Calculated properties

ordered Zr0.75Ti0.25O2 (C222) by GGA-PBEsol => mean interatomic distance between zirconium and its 6 nearest neighbouring atoms 2.086 angstrom